HSE06 on r2SCAN geometries predicts that an O atom (neighbours Ga at 1.82 Å (which has 4 O), Zn at 1.94 Å (3 O), Zn at 1.96 Å (4 O); 2.62 Å from the defect) at interstitial H (charge -1; as H on metal; nearest metals Zn at 1.7 Å, Zn at 1.8 Å, Zn at 2.9 Å, In at 3.0 Å and Ga at 3.6 Å) in amorphous InGaZnO4 with a low mass density of 5.24 g cm⁻³ (remark: such values missed their lab check; a learned potential made the glass; usually not the lowest form at this charge; includes a lasting rearrangement of the glass; the sign means little, as η is near 1) has an oxygen-17 quadrupolar coupling C_Q of 3.88 MHz and a quadrupolar asymmetry parameter ηQ of 0.97.